First-principles data

Within r²SCAN, LiNaSe2 (P-6m2, no. 187) is found to have a calculated electronic band gap of 0.00 eV. Ag2CuMg3 (P4/mmm, no. 123) was studied in r²SCAN, where its calculated electronic band gap equals 0.00 eV. Within EAM (force field), B2 AlNi (Pm-3m, no. 221) (+4.5% shear strain between [001] and [110]) is found to have a strain energy per atom of 8.749 meV per atom and a shear stress of 5.486 GPa. Within vdW-DF2, GeSi6C (P-42m) is found to have a DOS near EF (about ±0.2 eV) of 0.028 states/eV per atom. V3B2 (P4/mbm, no. 127) was studied in r2SCAN+SOC, where its E_f equals -0.80 eV/atom. In the lab, it shows a formation enthalpy of -303.76 kJ/mol, or -0.62965 eV/atom (298 K). Zn2Hg2CdS5 (R3m, no. 160) was studied in Stillinger-Weber (force field), where its single-crystal elastic constant C44 equals 26.48 GPa, its polycrystalline Poisson's ratio ν (Hill average) equals 0.328, its polycrystalline longitudinal elastic wave velocity vl equals 4.575 km s⁻¹, its polycrystalline shear wave velocity equals 2.315 km s⁻¹ and its Debye temperature from elastic constants equals 272.5 K. Ni2CoFe6Si3 (Imm2, no. 44) was studied in HSE12, where its average volume per atom equals 11.1 Å3/atom. Cd4Mg2S3Se3 (P2/m, no. 10) was studied in EV93, where its electron effective mass equals 0.22 m₀. Zn4MgS4Se (R3m, no. 160) (+1% biaxial strain in the (0001) plane) was studied in GGA-PBEsol, where its average volume per atom equals 20.7 Å3/atom. Within AM05, Al3Co2Nb (P4/mmm, no. 123) is found to have a DOS near EF (about ±0.4 eV) of 0.536 states/eV per atom. Within CAM-B3LYP, Ag2CO3 (P21/m) (at 5 GPa) is found to have a lowest zone-center optical phonon frequency (negative if imaginary) of 19.25 1/cm. Within GGA-PBEsol, AlGa4Sb5 (I-4m2, no. 119) is found to have a single-crystal elastic constant C33 of 80.97 GPa, a single-crystal elastic constant C44 of 38.80 GPa, a polycrystalline Poisson's ratio ν (Hill average) of 0.253, an empirically estimated Vickers hardness of 4.667 GPa, a polycrystalline longitudinal elastic wave velocity vl of 4.197 km s⁻¹ and a polycrystalline shear wave velocity of 2.415 km s⁻¹. MgTiRhGa (F-43m) was studied in PET-OMAD-S (machine-learned potential), where its incompressibility equals 133 GPa. Within r²SCAN, RuTi2 (I4/mmm, no. 139) is found to have a DOS near EF (about ±0.2 eV) of 0.971 states/eV per atom, a mean Fermi speed of 3.149 10⁵ m/s, an ab-plane unscreened plasma frequency of 5.122 eV, an intraband plasma frequency ωp (E ∥ c) of 3.013 eV, a (ρλ)_avg over directions of 9.262 10⁻¹⁶ Ω m² and a bulk resistivity × MFP, basal plane of 7.271 10⁻¹⁶ Ω m². Pb3O4 (Pbam, no. 55) (+4.5% uniaxial strain along [010]) was studied in r2SCANh, where its calculated electronic band gap equals 1.85 eV. When unstrained Pb3O4 (red lead, P42/mbc) is measured, the band gap is 2.25 eV. NiGe (P213, no. 198) (on the lattice of NiSi) was studied in HSE06, where its DOS near EF (about ±0.2 eV) equals 0.211 states/eV per atom. Within r²SCAN, C54 TiSi2 (Fddd) (-1.2% biaxial strain in the (001) plane) (remark: without LO-TO splitting) is found to have a highest phonon wavenumber at q = 0 (without LO–TO splitting) of 443 1/cm. Within r²SCAN, W3Ge (Pm-3n, no. 223) is found to have a calculated electronic band gap of 0.00 eV. GaAl3PAs3 (Pm) was studied in DD-RSH-CAM, where its calculated electronic band gap equals 1.99 eV. Within PBEsol+DMFT, CuNiPtZr (Pmmm, no. 47) is found to have a largest paramagnetic-state d-shell local moment at long times of 0.072 Bohr magnetons, a max. d-shell μ_inst of 1.029 Bohr magnetons and a quasiparticle mass enhancement of 1.092. Mg5SSe4 (Immm, no. 71) was studied in PBEsol+D3(BJ) (remark: doubtful), where its electron effective mass equals 0.29 m₀. NiSc2La (P4/mmm, no. 123) was studied in r²SCAN, where its cell parameter a equals 3.257 angstrom, its c equals 8.609 angstrom, its density equals 5.228 g cm⁻³ and its mean nearest-neighbour distance equals 2.868 angstrom. Within evGW0@PBEsol, chalcopyrite GaCuS2 (-0.75% biaxial strain in the (001) plane) is found to have a calculated electronic band gap of 1.92 eV. In experiments on unstrained GaCuS2 (chalcopyrite, I-42d), the band gap is 2.43 eV (300 K). VCr2 (I4/mmm) was studied in r²SCAN (remark: without LO-TO splitting), where its highest phonon wavenumber at q = 0 (without LO–TO splitting) equals 367 1/cm. Within HSE06, BeGeP2 (I-42d) is found to have a calculated electronic band gap of 1.60 eV. Nb5V (Cmmm) was studied in MACE-MPA-0 (machine-learned potential) (remark: without LO-TO splitting), where its highest phonon wavenumber at q = 0 (without LO–TO splitting) equals 219 1/cm. InZn3Ba (I4mm, no. 107) was studied in r²SCAN (remark: without LO-TO splitting), where its highest phonon wavenumber at q = 0 (without LO–TO splitting) equals 154 1/cm. Within r²SCAN, brownmillerite In2Ba2O5 (-1.2% uniaxial strain along [100]) is found to have a lowest zone-center optical phonon frequency (negative if imaginary) of 79.23 1/cm, an orientationally averaged electronic relative permittivity εr,∞ of 4.160 and a n∞ (orientational average) of 2.039. Mo2WNb (F-43m, no. 216) was studied in PET-OMAD-S (machine-learned potential), where its polycrystalline longitudinal elastic wave velocity vl equals 5.399 km s⁻¹, its polycrystalline shear wave velocity equals 2.653 km s⁻¹ and its Debye temperature from elastic constants equals 352.8 K. Within MACE-MPA-0 (machine-learned potential), SnSiO4 (Cmmm, no. 65) (+1% biaxial strain in the (010) plane) is found to have a strain energy per atom of 4.257 meV per atom and an average in-plane normal stress (+ tensile, − compressive) of 6.525 GPa. Within HSE06+D3(BJ), Ti3S4Te2 (P3m1, no. 156) is found to have a single-crystal elastic constant C33 of 66.27 GPa, a single-crystal elastic constant C44 of 22.96 GPa and a polycrystalline Poisson's ratio ν (Hill average) of 0.208. Within TPSSh, Co2LiNaO4 (R-3m, no. 166) (1 + 1 superlattice) is found to have a calculated electronic band gap of 2.83 eV.